Computed values

reaction Mo((CH3)3CN)2Cl* → Mo((CH3)3CN)Cl* + (CH3)3CN* on Mo(110) by harmonic transition-state theory on optB88-vdW//rev-vdW-DF2 (remark: the same calculation in rev-vdW-DF2 missed its lab check on barriers; the saddle has no imaginary mode on a rigid slab) => lg(k_fwd/s⁻¹) at 200 °C 9.4, lg(k_fwd/s⁻¹) at 300 °C 9.9, lg(k_fwd/s⁻¹) at 400 °C 10.2, base-10 logarithm of the per-site reverse rate constant in s⁻¹ at 300 °C and unit coverages 0.3
OH-terminated m-HfO₂(1̄11) (terminal OH: 2.3 nm⁻², bridging OH: 2.3 nm⁻²), N atom (in C7H12HfNO; bonded to 2 C and Hf, and to Hf of the surface) of the adsorbed product of the step O-Hf(C5H5)(NMe2)2* + H2O → O-Hf(C5H5)(NMe2)(OH)* + HNMe2 (earlier: HfCp(NMe2)3 binds at O-H and loses NMe2 as HNMe2), coverage 0.76 × 10¹⁴ cm⁻² by r2SCAN on r2SCAN+rVV10 geometries (remark: the product may have lower forms) => Bader charge on N in the ground state -1.29 e, q_Bader(N) with the core hole (hole charge included) -1.21 e, core-hole-induced increase in the adsorbate's Bader electron count (overestimates CT) 0.21
interstitial H at the coincidence interface of Al-terminated θ-CuAl2(001) with two sheets of graphene, 1.08 nm² per solute atom, 3:20 coincidence of surface unit cells, 15° in-plane rotation, strain in graphene of 3.5% and -0.4% by RPBE+D4 (remark: not checked against measurements; an idealized interface, with no sites tried inside the graphene) => E_seg at the most stable site, relative to a bulk CuAl₂ interstitial site (negative = bound) -0.52 eV
gas-phase dissociative ionization e⁻ + InHEt → InH⁺ + C2H5 + 2 e⁻ by PBE0-D3(BJ)//ωB97X-D3(BJ) (remark: not checked against measurements) => 0 K thermochemical threshold energy 8.84 eV